{"compound": "the gas-phase reaction SbH2(iPr) → SbH + C3H8", "method": "PBE0-D3(BJ)", "absolute value of the TS imaginary frequency [1/cm]": 1134, "d_TS(Sb-H), breaking bond [Å]": 1.745, "d_TS(Sb-C), breaking bond [Å]": 2.511, "forming C-H bond length in the transition state [Å]": 1.484}
{"compound": "amorphous InGaZnO4", "system": "O atom (of a hydroxyl; neighbours Ga at 1.91 Å (which has 5 O), In at 2.27 Å (6 O), In at 2.57 Å (6 O); H at 0.982 Å; 0.98 Å from the defect) at interstitial H (charge +1; as a hydroxyl; nearest metals Ga at 2.4 Å, In at 2.5 Å, In at 2.7 Å, In at 2.9 Å and In at 3.0 Å)", "method": "LAK on r²SCAN geometries", "remark": "such values missed their lab check; a learned potential made the glass; the sign means little, as η is near 1", "¹⁷O NMR quadrupolar coupling parameter C_Q [MHz]": -5.19, "EFG asymmetry parameter η": 0.87}
{"compound": "additional lithium atom in the amorphous W2N matrix", "system": "geometry-optimized from the largest cavities, site average", "method": "r2SCAN", "remark": "a learned potential made the glass", "Bader charge of Li at its equilibrium site [e]": 0.87, "V_Bader(Li) at the energy minimum [Å3]": 2.9, "on-site magnetic moment of lithium in its relaxed configuration [μ_B]": 0.0, "separation of the lithium atom from its closest neighbor in the relaxed state [Å]": 1.97}
{"compound": "hexagonal Ru", "space_group": "P63/mmc, no. 194", "system": "foreign Ag atom on the (0001) crystal face, non-reconstructed (01-19) vicinal with terraces of mean width 10.5 Å bounded alternately by A and B steps, Ag adatoms decorating the close-packed A step (square-faceted riser) at a line density of 1 per 8.1 Å", "method": "PBEsol", "vertical distance above the unrelaxed step edge [Å]": 0.12, "lateral offset from the unrelaxed step edge toward the lower terrace [Å]": 2.32, "shortest Ag-Ru interatomic distance [Å]": 2.73}
{"compound": "an isolated pair of neutral Ga and Cs atoms", "system": "lowest electronic state found, head-on collision, by centre-of-mass energy", "method": "scalar-relativistic ωB97M-V", "remark": "not checked against measurements", "r_min at 1000 eV [Å]": 0.659, "r_min at 3000 eV [Å]": 0.4665}
{"compound": "aqueous reaction with reactants HF and Si(OH)3(CH2CH2SiH3) and products SiH3(CH2CH3) and SiF(OH)3", "system": "undissociated solutes at 1 mol L⁻¹ in pure water, no explicit solvent molecules", "method": "DLPNO-CCSD(T)/CBS//B3LYP-D4 plus ωB97M-V/SMD solvation", "remark": "checked against only a few measurements; the continuum hydrates HF too weakly", "change in Gibbs energy on reaction at 25 °C [kJ mol⁻¹]": -144.1}
{"compound": "trivalent silicon defect (neighbors: 2 Ge + 1 Si) near the interface of Si-lattice-matched strained Si0.75Ge0.25(001) with a HfO2-on-SiO2 dielectric", "system": "0.6 Å into the Si0.75Ge0.25 from interface 4, the lower (001) face of Si0.75Ge0.25 against SiO2, total charge 0, reaction: Si-H + NH3 → Si-NH2 + H2", "method": "HSE06 + transition-state theory with a kT/h prefactor", "remark": "one path at one site in one model; the bonds that change differ from those named; an end point may not be fully relaxed; more than one step, with one saddle converged; not checked against measurements", "base-10 logarithm of the zero-point-corrected forward rate in s⁻¹ at 125 °C": -1.3, "base-10 logarithm of the zero-point-corrected forward rate in s⁻¹ at 400 °C": 4.8}
{"compound": "pristine Cu(111)", "system": "Br atom (in BBr2; bonded to B) of reacted BBr3 (split into BBr2 (on Cu) and Br (on Cu)), areal coverage of 1.14 per square nanometer", "method": "r²SCAN ΔSCF on r²SCAN+rVV10 geometries", "remark": "its lab check passed, but had no case like this; other products may be lower", "Fermi-referenced Br 3d5/2 XPS binding energy calibrated to a single measured peak [eV]": 69.23}